Calculated properties

compound & symmetry & system & functional & remark & result \\
\hline
Nb₅Ru₆Pt & C2/m, #12 & substitutional Zr on the Nb site (Zr_Nb) (site 3 of 3), substitution level 1/10 & PBEsol & - & DOS within ~0.4 eV of EF 0.719 states/eV per atom \\
AuAg₂In & I4/mmm, #139 & - & HSE06 & - & DOS within ~0.4 eV of EF 0.259 states/eV per atom \\
SrIrIn₄ & Pmma, #51 & - & r2SCAN & - & DOS within ~0.4 eV of EF 0.284 states/eV per atom \\
Y4SbAsSe2 & P2/m & - & HSE12 & - & DOS within ~0.4 eV of EF 0.274 states/eV per atom \\
La₂Rh₃AuGa₄ & P4̄m2, #115 & neutral H in an interstitial position (Hᵢ), 30-atom supercell & HSE06 & - & DOS within ~0.4 eV of EF 0.551 states/eV per atom \\
Ba₃Fe₂InO₉ & P3̄m1, #164 & - & PBEsol & - & DOS within ~0.4 eV of EF 0.246 states/eV per atom; electron spin polarization in an energy window around EF -9.85 %; maximum local spin moment 2.645 Bohr magnetons \\
PdCuIn4 & I422 & - & TM & - & DOS within ~0.4 eV of EF 0.383 states/eV per atom \\
Fe₂CoSn & F4̄3m, #216 & substitutional Pb on the Sn site (Pb_Sn), substitution level 1/8 & PBEsol & - & DOS within ~0.4 eV of EF 0.746 states/eV per atom; electron spin polarization in an energy window around EF -24.76 %; net spin magnetization integrated over the cell 42.41 Bohr magnetons; maximum local spin moment 2.736 Bohr magnetons \\
Hf6NbC7 & R-3m & - & r²SCAN-L & - & DOS within ~0.4 eV of EF 0.187 states/eV per atom \\
Nb₅AlSn₂ & C2/c, #15 & substitutional Hf on the Nb site (Hf_Nb) (15-fold site), substitution level 1/20 & r2SCAN & doubtful: the cells may differ in a second way, such as a distortion that only some of them made, so their differences needn't come from the stated change & DOS within ~0.4 eV of EF 0.585 states/eV per atom \\
CoCuSn₂ & P6̄m2, #187 & neutral Sn vacancy (V_Sn) (next to 6 Co), 32-atom supercell & PBEsol & - & DOS within ~0.4 eV of EF 0.743 states/eV per atom \\
ordered Sn₀.₀₆₂₅Si₀.₉₃₇₅ & P3m1, #156 & neutral Si vacancy (V_Si) (site 2 of 15), 64-atom supercell & r2SCAN & - & DOS within ~0.4 eV of EF 0.087 states/eV per atom \\
cubic perovskite SrFeO₃ & - & substitutional S on the O site (S_O), substitution level 1/24 & r2SCAN & - & DOS within ~0.4 eV of EF 0.187 states/eV per atom; electron spin polarization in an energy window around EF 10.28 %; net spin magnetization integrated over the cell 31.55 Bohr magnetons; maximum local spin moment 3.330 Bohr magnetons \\
AgCu₆In & P6̄m2, #187 & neutral H in an interstitial position (Hᵢ), 24-atom supercell & HSE06 & - & DOS within ~0.4 eV of EF 0.188 states/eV per atom \\
NiAg₅Cu₆Sn₄ & Pm, #6 & neutral Ag antisite on the Cu site (Ag_Cu) (next to 2 Ag, 4 Cu, 2 Ni and 4 Sn), 32-atom supercell & r2SCAN & - & DOS within ~0.4 eV of EF 0.293 states/eV per atom \\
Y₈GaTe₄S₃ & R3̄m, #166 & - & OFR2 & - & DOS within ~0.4 eV of EF 0.385 states/eV per atom \\
Y₅Ge₃ & P6₃/mcm, #193 & substitutional Ag on the Ge site (Ag_Ge), substitution level 1/12 & r2SCAN & - & DOS within ~0.4 eV of EF 0.617 states/eV per atom \\
LaPd₃In₂ & P6₃/mmc, #194 & neutral La self-interstitial (Laᵢ), 36-atom supercell & PBEsol & - & DOS within ~0.4 eV of EF 0.504 states/eV per atom \\
ScCu₄ZnAl₂ & P4/mmm, #123 & substitutional Sn on the Al site (Sn_Al) (8-fold site), substitution level 1/8 & LDA & - & DOS within ~0.4 eV of EF 0.381 states/eV per atom \\
Ta₃Mo₃CN₅ & P2, #3 & - & r2SCAN & - & DOS within ~0.4 eV of EF 0.311 states/eV per atom; G_Hill 230.9 GPa; Hill-averaged Young's modulus 570.7 GPa; energy relative to the composition-weighted average of TaMoN₂ and TaMoC₂ in their Pmm2 forms -65.34 meV atom⁻¹; ν (Hill average) 0.236; polycrystalline longitudinal sound velocity 7.445 km/s \\
Y4RuIr2 & R-3m & neutral Y-on-Ir antisite, 28-atom cell & r²SCAN+D3(BJ) & - & DOS within ~0.4 eV of EF 0.555 states/eV per atom \\
Ca₂PdAl₃ & P6₃/mmc, #194 & substitutional Na on the Ca site (Na_Ca), substitution level 1/12 & r2SCAN & - & DOS within ~0.4 eV of EF 0.389 states/eV per atom \\
LaAu₁₀Ag₂ & P1̄, #2 & neutral Ag vacancy (V_Ag) (site 2 of 2), 26-atom supercell & HSE06 & - & DOS within ~0.4 eV of EF 0.237 states/eV per atom \\
Mg₁₂RhIn₃ & P4/mmm, #123 & substitutional Pb on the In site (Pb_In) (site 2 of 2), substitution level 1/6 & optB88-vdW & - & DOS within ~0.4 eV of EF 0.428 states/eV per atom \\
cubic BaMoO₃ & - & substitutional Sn on the Mo site (Sn_Mo), substitution level 1/8 & HSE06 & - & DOS within ~0.4 eV of EF 0.239 states/eV per atom \\
orthorhombic Cu₂GeSe₃ & - & - & r²SCAN+D3(BJ)+SOC & doubtful: the average over energy may be far from the value at the Fermi level itself, and can even change the other way & DOS within ~0.4 eV of EF 0.171 states/eV per atom \\
MoFe₄Pt & F4̄3m, #216 & neutral Fe antisite on the Pt site (Fe_Pt), 24-atom supercell & optB86b-vdW & doubtful & DOS within ~0.4 eV of EF 0.931 states/eV per atom; electron spin polarization in an energy window around EF -16.00 %; net spin magnetization integrated over the cell 27.89 Bohr magnetons; maximum local spin moment 2.658 Bohr magnetons \\
PtCuAl₆ & Pmmm, #47 & - & LDA & - & DOS within ~0.4 eV of EF 0.326 states/eV per atom \\
CaNiCu₄ & P6̄m2, #187 & substitutional Mg on the Ca site (Mg_Ca), dopant: Mg, 16.7% & PBEsol & - & DOS within ~0.4 eV of EF 0.379 states/eV per atom \\
La₂Cu₃PtGe₄ & P4̄m2, #115 & neutral Ge antisite on the Cu site (Ge_Cu) (4-fold site), 30-atom supercell & HSE06 & - & DOS within ~0.4 eV of EF 0.280 states/eV per atom \\
PdAg₃ & P6₃/mmc, #194 & substitutional Li on the Ag site (Li_Ag), substitution level 1/18 & r²SCAN+SOC & - & DOS within ~0.4 eV of EF 0.265 states/eV per atom \\
Pd₂ZnIn & Fm3̄m, #225 & neutral Pd vacancy (V_Pd), 32-atom supercell & vdW-DF-C09 & - & DOS within ~0.4 eV of EF 0.328 states/eV per atom \\